First-principles data

## Ni₅Sn₂ (P4/mmm), on the lattice of Pt5Sn2
DFT (r2SCAN) results
C33: 54.42 GPa
C44: 26.61 GPa
ν (Hill average): 0.174
polycrystalline longitudinal elastic wave velocity vl: 2.867 km s⁻¹
isotropic aggregate VS: 1.801 km s⁻¹
ΘD (elastic): 227.2 K

## TaNbInSi (P3̄m1)
DFT-PBEsol results
C33: 177.3 GPa
C44: 117.8 GPa
ν (Hill average): 0.303
polycrystalline longitudinal elastic wave velocity vl: 4.791 km s⁻¹
isotropic aggregate VS: 2.545 km s⁻¹
ΘD (elastic): 318.6 K

## CuAl₈ (I4/mmm)
hybrid DFT (HSE06) results
C33: 151.6 GPa
C44: 46.73 GPa
ν (Hill average): 0.279
polycrystalline longitudinal elastic wave velocity vl: 6.757 km s⁻¹
isotropic aggregate VS: 3.742 km s⁻¹
ΘD (elastic): 495.3 K

## HfZr₄In (P4/mmm)
DFT (r2SCAN) results
C33: 115.7 GPa
C44: 55.14 GPa
ν (Hill average): 0.331
polycrystalline longitudinal elastic wave velocity vl: 4.258 km s⁻¹
isotropic aggregate VS: 2.142 km s⁻¹
ΘD (elastic): 251.9 K

## BaScGeF (P4/nmm)
DFT (r2SCAN) results
C33: 47.24 GPa
C44: 20.11 GPa
ν (Hill average): 0.272
polycrystalline longitudinal elastic wave velocity vl: 4.040 km s⁻¹
isotropic aggregate VS: 2.260 km s⁻¹
ΘD (elastic): 255.1 K

## Ta₂W₄C₃N₃ (P3m1)
DFT-PBEsol results
C33: 855.9 GPa
C44: 220.5 GPa
ν (Hill average): 0.240
polycrystalline longitudinal elastic wave velocity vl: 6.705 km s⁻¹
isotropic aggregate VS: 3.921 km s⁻¹
ΘD (elastic): 592.4 K

## AgCd₂AlSe₄ (I4̄2m)
hybrid DFT (HSE06) results
C33: 64.85 GPa
C44: 24.86 GPa
ν (Hill average): 0.350
polycrystalline longitudinal elastic wave velocity vl: 3.837 km s⁻¹
isotropic aggregate VS: 1.844 km s⁻¹
ΘD (elastic): 206.1 K

## CsRbWO₄ (I4̄)
hybrid DFT (HSE06) results
C33: 16.25 GPa
C44: 2.05 GPa
ν (Hill average): 0.415
polycrystalline longitudinal elastic wave velocity vl: 2.333 km s⁻¹
isotropic aggregate VS: 0.890 km s⁻¹
ΘD (elastic): 95.20 K